Computed values

BEEF-vdW gives the Pt₃Zn₂ (101̄1) surface (R3̄m, No. 166) (t_film = 9.7 Å) a DOS within ~0.2 eV of EF of 0.582 states/eV per atom.
DFT (r2SCAN) gives a neutral Zn vacancy (site 3 of 3) in Be₂HgZn₃Te₆ (Cm, No. 8) (36-site supercell, all Δμ = 0 relative to the elemental phases) a defect formation enthalpy ΔHf of 2.33 eV.
DFT (PBEsol) gives Si substituting for P in GaBP2 (P-4m2) (1 in 16) (remark: doubtful) a net spin magnetization integrated over the cell of 0.480 μ_B and a largest on-site spin moment of 0.047 μ_B.
hybrid DFT (HSE06) predicts that the (100) surface of YScCr2O8 (I-4m2) (10.4 Å film) has a spin polarization P close to the Fermi level of 100 % and a largest on-site spin moment of 1.573 μ_B.
DFT (PBEsol) gives Ca2Mg3InZn8 (P-4m2) a V/N of 18.6 Å³ per atom.
hybrid DFT (HSE06) predicts that Nb₂CoSi₂ (C2/m, No. 12) (remark: doubtful: it includes the strain energy of another functional's geometry) has a formation enthalpy of -0.65 eV/atom.
hybrid DFT (HSE06) gives the Co₂NiAgAl₄ (100) surface (Cmmm, No. 65) (t_film = 15.1 Å) (remark: doubtful: it includes the strain energy of another functional's geometry) a γ_surf of 1.80 J/m^2.
r²SCAN+D3(BJ) predicts that neutral antisite S on the Se sublattice (site 5 of 5) in Nb₂W₂S₃Se₅ (Pm, No. 6) (24-site supercell, all Δμ = 0 relative to the elemental phases) has a defect formation enthalpy ΔHf of -0.47 eV.
DFT (PBEsol) gives a substitutional Ru impurity at the Ir site (13-fold site) in Ti₂Ir₆B (P4/mmm, No. 123) (substitution level 1/24) a DOS within ~0.4 eV of EF of 0.363 states/eV per atom.
hybrid DFT (HSE06) predicts that MoRu₂Al (P4/mmm, No. 123) has a DOS within ~0.2 eV of EF of 0.451 states/eV per atom and an avg. Fermi velocity vF of 6.129 10⁵ m/s.
DFT (LDA) gives the BaMg₂As₂ (100) surface (I4/mmm, No. 139) (t_film = 12.9 Å) an ionization energy of 4.02 eV.
DFT (r2SCAN) gives Cu₂ZnHfS₄ (P4̄2m, No. 111) a formation enthalpy of -0.97 eV/atom.
SevenNet-0 (machine-learned potential) gives the TiIn₂ (100) surface (Cmmm, No. 65) (t_film = 6.3 Å) a γ_surf of 0.81 J/m^2.
PET-OMAD-S (machine-learned potential) gives the ScZrP₂ (112̄0) surface (R3̄m, No. 166) (t_film = 7.4 Å) a γ_surf of 1.74 J/m^2.
DFT (r2SCAN) gives a neutral Ga vacancy (site 3 of 6) in Ga₆AlPAs₆ (R3m, No. 160) (42-site supercell, all Δμ = 0 relative to the elemental phases) (remark: doubtful) a defect formation enthalpy ΔHf of 3.83 eV.
HSEsol gives the SrLa₄Te₅ (100) surface (I4/mmm, No. 139) (t_film = 9.1 Å) (remark: doubtful: it includes the strain energy of another functional's geometry) a γ_surf of 0.77 J/m^2.
HISS gives a substitutional As impurity in rhombohedral Bi (substitution level 1/32) (remark: doubtful) a DOS within ~0.4 eV of EF of 0.091 states/eV per atom.
DFT (r2SCAN) gives a substitutional Re impurity at the Ta site in CsB₂TaO₆ (Pmn2₁, No. 31) (substitution level 1/4) a net spin magnetization integrated over the cell of 2 μ_B.
hybrid DFT (HSE06) predicts that the RbAgO₂ (100) surface (Cmcm, No. 63) (t_film = 7.0 Å) has an ionization energy of 4.95 eV.
PBEsol+D3(BJ) predicts that a substitutional Lu impurity at the Sr site in antiperovskite Sr₃SnO (doped with 16.7% lutetium) has a calculated ε(lowest unoccupied) − ε(highest occupied) of 0.000 eV.
DFT (PBEsol) predicts that the Ca₂LaSbO₆ (001) surface (P2₁/c, No. 14) (t_film = 8.2 Å) (remark: doubtful: the cells may differ in a second way, such as a distortion that only some of them made, so their differences needn't come from the stated change) has a γ_surf of 1.12 J/m^2.
BEEF-vdW predicts that MgLaRu (P31m, No. 157) has a DOS within ~0.4 eV of EF of 0.597 states/eV per atom.
HSE12 predicts that a substitutional Ru impurity at the vanadium site in trirutile Ta₂VO₆ (substitution level 1/4) (remark: not the ground state) has a calculated maximum bandgap in the neighbourhood of the Fermi energy of 2.104 eV, a calculated ε(lowest unoccupied) − ε(highest occupied) of 2.104 eV, a net spin magnetization integrated over the cell of 9 μ_B and a largest on-site spin moment of 2.371 μ_B.
DFT (r2SCAN) predicts that a (101̄0) slab of ZrNiAuAl (approximately 11 Å thick, with Zn on the outermost Au sites) has a calculated band gap of 0.00 eV.